r²SCAN on r²SCAN+rVV10 geometries predicts that a surface W atom (bonded to 10 W, and to Cl of the adsorbate; level with the adsorbate-free surface's top heavy atom; one of 4 alike) beside intact adsorbed Si2Cl6 on clean W(110) (coverage 0.88 per nm²) (remark: at best metastable, as a reacted form is lower) has a net Bader charge of the tungsten atom in the ground state of 0.02 e and a Bader charge of W with the core hole (hole charge included) of -0.55 e.